Calculations on trigonal NaTlS in #156 with PBEsol yield a heat of formation of -0.64 eV per atom.
With HSE06, we obtain for ScCu5S in P4/mmm a heat of formation of -0.02 eV per atom.
Calculations on WTiGe2 in P-6m2 with LDA yield a heat of formation of -0.20 eV per atom.
Calculations on monoclinic GaBAl4N6 in #8 with r²SCAN+D3(BJ)-ATM yield a heat of formation of -1.30 eV per atom.
With HSE06, we obtain for tetragonal TiAu4 in #87 a heat of formation of -0.27 eV per atom.
With optB88-vdW, we obtain for cubic LuNi4Ga in #216 a heat of formation of -0.45 eV per atom.
With r2SCAN, we obtain for trigonal BaTiAs2O8 in #147 a heat of formation of -2.28 eV per atom.
With WC, we obtain for tetragonal ordered In0.5Ga0.25Al0.25P in #82 (remark: doubtful: it includes the strain energy of another functional's geometry) a heat of formation of -0.36 eV per atom.
With MACE-MPA-0 (machine-learned potential), we obtain for monoclinic ordered GdCoSi1.5Ge1.5 in #5 a heat of formation of -0.60 eV per atom.
Calculations on orthorhombic InGa3Al2P6 in #25 with PET-OMAD-S+D3(BJ) (machine-learned potential) yield a heat of formation of -0.37 eV per atom.
Calculations on MnPd7 in Fm-3m with HSE06 (remark: not the ground state) yield a heat of formation of -0.31 eV per atom.
Calculations on trigonal YAgS2 in #164 with LDA yield a heat of formation of -1.42 eV per atom.